Calculated properties

Within HSE06, a neutral Hf monovacancy in Hf₄SnGe [P4/mcc] (24-atom cell) is found to have an average DOS within approximately ±0.4 eV of the Fermi level of 0.517 states/eV per atom. The (112̄0) surface of Ni₂Au₃CuSn₆ [P3̄1m] (10.7 Å film) was studied in PBEsol (remark: doubtful), where its average DOS within approximately ±0.2 eV of the Fermi level equals 0.522 states/eV per atom. A neutral Ta monovacancy (site 1 of 3) in a sheet of Ta₃WSe₈ (36-atom cell) was studied in HSE06, where its average DOS within approximately ±0.4 eV of the Fermi level equals 0.325 states/eV per atom. Within PET-MAD-S 1.6 (machine-learned potential), the (100) surface of Mg₂LaPd [Cmcm] (10.7 Å film) is found to have a surface formation energy of 1.0 J m-2. Within HSE06, the (001) surface of Ti₂As [Pnma] (4.1 Å film) (remark: doubtful: it includes the strain energy of another functional's geometry) is found to have a surface formation energy of 2.0 J m-2. The (010) surface of AuAl [Pnma] (8.8 Å film) was studied in PBEsol (remark: doubtful), where its average DOS within approximately ±0.2 eV of the Fermi level equals 0.263 states/eV per atom. Within HSE12s, Ti4Zn [I4/mmm] is found to have an average DOS within approximately ±0.4 eV of the Fermi level of 0.829 states/eV per atom. Within HSE06, Al on the Zn site (site 2 of 3) in CaMg₂Zn₉ [C2/m] (1 in 27) is found to have an average DOS within approximately ±0.4 eV of the Fermi level of 0.249 states/eV per atom. Within r²SCAN+SOC, a neutral Sn vacancy in Ca3PtGa3Sn2 [P31m] (27-atom cell) is found to have an average DOS within approximately ±0.4 eV of the Fermi level of 0.330 states/eV per atom. Within HSE06, Mg₆InGa₅ [C2/m] (remark: doubtful: it includes the strain energy of another functional's geometry) is found to have an E_form of -0.1 eV per atom. The (110) surface of Ag₂HgGeSe₂Te₂ [Fmm2] (12.3 Å film) was studied in PBEsol (remark: doubtful: the cells may differ in a second way, such as a distortion that only some of them made, so their differences needn't come from the stated change), where its surface formation energy equals 0.4 J m-2. Within r2SCAN, the (001) surface of FrGaS₂ [C2/c] (10.9 Å film) is found to have a CBM depth below vacuum of 2.4 eV. UPdIn [P-62m] was studied in r²SCAN+SOC, where its magnetization M equals 0.8 μB/atom. Experiment gives it a saturation moment per atom of 0.1 μB (ZrNiAl type, single crystal, square-up +-++- structure below 8.5 K, neutron diffraction). Within HSE06, vanadium on the Ti site (site 3 of 3) in Mg₂HfTi₃O₁₀ [Cm] (11.1% V) is found to have a cell parameter a of 9.831 Å, a cell length b of 3.791 Å, a unit-cell parameter c of 10.09 Å, an avg. dopant–NN distance (6 neighbors) of 1.956 Å and a relative variation of the volume per atom of -0.245 %. Within PBEsol, the (110) surface of Eu₂RuH₆ [Fm3̄m] (7.8 Å film) is found to have a magnetization M of 1.6 μB/atom. Within LAK, a neutral Cd-on-Li antisite in Li₂CdGe [Fm3̄m] (32-atom cell) is found to have an average DOS within approximately ±0.4 eV of the Fermi level of 0.224 states/eV per atom. Within PBEsol, Cd on the In site (site 7 of 7) in In₇AsSb₆ [Cm] (1 in 21) is found to have an average DOS within approximately ±0.4 eV of the Fermi level of 0.142 states/eV per atom. Within RPA@r²SCAN, BaSiGe [Amm2] (remark: doubtful: it includes the strain energy of another functional's geometry) is found to have a mixing enthalpy with respect to P6/mmm BaSi₂ and P6/mmm BaGe₂ of 17.95 meV per atom. A neutral As vacancy (5-fold site) in CsMgInAs2 [C2/m] (30-atom cell) was studied in TASK, where its calculated max. energy gap near E_F equals 1.155 eV and its calculated highest occupied to lowest unoccupied eigenvalue gap equals 0.000 eV. The (100) surface of In₃Ga₂PSb₄ [Imm2] (4.4 Å film) was studied in HSE06, where its CBM depth below vacuum equals 3.7 eV. Y₃MnAl₃SiGe [P6̄] was studied in PBEsol+DMFT, where its largest persistent d-electron local moment in the paramagnet equals 2.245 μ_B and its largest instantaneous d-shell magnetic moment equals 2.747 μ_B. Within r²SCAN+rVV10, the (100) surface of CrB-type YGe [Cmcm] (10.6 Å film) (remark: doubtful: it includes the strain energy of another functional's geometry) is found to have a surface formation energy of 1.8 J m-2. Within HSE06, the (112̄0) surface of In₂Ga₂PSb₃ [R3̄m] (4.0 Å film) (remark: doubtful: it includes the strain energy of another functional's geometry) is found to have a surface formation energy of 0.2 J m-2. Within r²SCAN+rVV10, Rb₂MnHgCl₆ [R3̄] (remark: not the ground state; doubtful: it includes the strain energy of another functional's geometry) is found to have an E_form of -1.7 eV per atom.